Simulation summary

amorphous InGaZnO4 of low density (5.53 g/cm³), O atom (bonded to 3 In and 1 Ga at 1.86 to 2.29 Å), defect-free, quenched sample 1; r2SCAN (remark: such values missed their lab check; a learned potential made the glass); ¹⁷O quadrupole coupling C_Q (eQV_zz/h) -2.58 MHz; quadrupole asymmetry parameter η 0.70